Simulation summary

With HSE06 on r2SCAN geometries, we obtain for an In atom (bonded to 5 O at 2.03 to 2.28 Å) in amorphous In-Ga oxide (In:Ga = 2:1) (defect-free, quenched sample 4) (remark: such values missed their lab check, which had only other elements; a learned potential made the glass) a ¹¹⁵In C_Q of -216 MHz.
Calculations on the vapor-phase conversion of WO2Cl2 and Al(C2H5)3 into WO2(C2H5)Cl and Al(C2H5)2Cl by exchange of ligands with r2SCAN-D4 on a saddle from the learned potential OrbMol-v2 (remark: not checked against measurements; DFT didn't confirm this saddle) yield a relative electronic energy ΔE of the singlet TS (separated reactants as zero) of -63.1 kJ/mol.
Calculations on the oxidation of the In–P bond in the InP cluster model In(OH)2(H2O)-PH2 by H2O2 in aqueous solution (3 further explicit waters, etchant at 1 mol/L, multistep oxidation) with ωB97M-V/SMD//B3LYP-D4 (remark: this method missed its lab check; includes the metal's uptake of water; the metal may hold too few waters) yield a ΔG(TS4) vs. separated reactants (2 H transfers, 25 °C) of -293.2 kJ/mol, a Gibbs energy of the fourth intermediate relative to the separated reactants (with the bond whole and a new group other than water on the metal after the oxidant has split, 25 °C) of -294.2 kJ/mol and a Gibbs energy change from the separated reactants to the fifth transition state (In–P bond rupture) at 25 °C of -292.5 kJ/mol.
With RPBE at r2SCAN's lattice, we obtain for the N_As-V_As complex in gallium monoarsenide (charge +3, Cs symmetry, local vibrational mode: the 3rd highest of 3) a harmonic wavenumber for a supercell of 64 lattice sites with single-k-point sampling of 392 cm-1.
With r2SCAN on HSE06 geometries, we obtain for the point defect Re_Si in zinc-blende SiGe (an ordered alloy, charge 0, spin 1/2, about D2d symmetry, nucleus: Re with 4 Ge at 2.42 to 2.43 Å, part of the defect and with the most spin) an integrated spin magnetization in the atom's Voronoi volume of 0.879 electrons.
With DD-PBE0 on HSE06 geometries, we obtain for the point defect W_Ti in rutile (titanium(IV) oxide) (charge 0, spin 1, about Cs symmetry, nucleus: O with 3 Ti at 1.88 to 2.03 Å, 2.03 Å from the atom with the most spin) an isotropic part of the ¹⁷O hyperfine tensor of 2.73 MHz, an electron–nuclear dipolar coupling constant T for ¹⁷O (A∥ = A_iso + 2T) of -1.35 MHz, an eQV_zz/h at the ¹⁷O nucleus of 1.21 MHz and an integrated spin magnetization in the atom's Voronoi volume of 0.013 electrons.
With r2SCAN with half a core hole, we obtain for an O atom (neighbours Ga at 1.87 Å (which has 4 O), Ga at 1.88 Å (4 O), In at 2.20 Å (5 O)) in reduced-density amorphous InGaZnO4 (ρ = 5.24 g cm⁻³) (defect-free, quenched sample 8, 1 eV broadening, energy scale calibrated to ZnO's measured peak) (remark: not checked against measurements; a learned potential made the glass) an O K-edge absorption cross section at the 1st of 3 peaks of 1.16 Mb, a cross section at the 2nd of 3 maxima in the O K-edge NEXAFS of 1.02 Mb and an oxygen K-edge X-ray absorption cross section at peak 3 of 3 of 0.44 Mb.
Calculations on a single Ru adatom on the Ta_0.75Sb_0.25 top layer of Ta(110) with RPBE (remark: not checked against measurements; the adatom is metastable, as it's lower once it enters or rearranges the surface; probably depends on the cell's size; the added element's arrangement is assumed) yield an activation energy for adatom exchange with a surface atom of 0.583 eV.
With r2SCAN ΔSCF, we obtain for a Zn atom (with a share of the trapped electrons; neighbours O at 2.02, 2.02 and 2.04 Å; nearest metal In at 2.75 Å; 1.69 Å from the defect) at an O vacancy (charge 0; the missing O was bonded to 3 In and 1 Zn; nearest metals Zn at 1.7 Å, In at 2.0 Å, In at 2.2 Å, In at 2.8 Å and Zn at 3.0 Å) in amorphous phase of In-Ga-Zn-O with 5:1:3 cation stoichiometry (remark: not checked against measurements; a learned potential made the glass; it may ionize in a larger cell) a zinc 2p core-level binding energy minus its mean value in the film without defects of -0.15 eV.
With optB86b-vdW on r2SCAN geometries, we obtain for Bi migration by the vacancy mechanism in Al [Fm-3m] (on Al's site, paired with a vacancy of Al) (remark: the same calculation in r2SCAN missed its lab check on differences between solutes) a Q with thermal equilibrium vacancies of 0.66 eV and an extrinsic diffusion activation energy (fixed vacancy concentration) of 0.14 eV.
With PBEsol on HSE06 geometries, we obtain for the Pt_Si-Se_Si complex in elemental silicon (charge +1, spin 1/2, about C1 symmetry, nucleus: Si with 4 Si at 2.35 to 2.38 Å, 3.85 Å from the atom with the most spin) (remark: sensitive to the k-mesh) an integrated spin magnetization in the atom's Voronoi volume of 0.023 electrons.
With CCSD(T)//ωB97X-D3(BJ), we obtain for the gas-phase dissociation TiH(NHMe)3 → TiH(NHMe)2 + NHMe (remark: not checked against measurements) a bond cleavage energy at 0 K of 3.89 eV.